Within DFT (r2SCAN), a thin film exposing the (0001) face of AlCuMg2 (about 13 Å thick (on the ordered crystal's own axes), with Zn for the outermost Mg) is found to have a workfunction of 4.03 eV.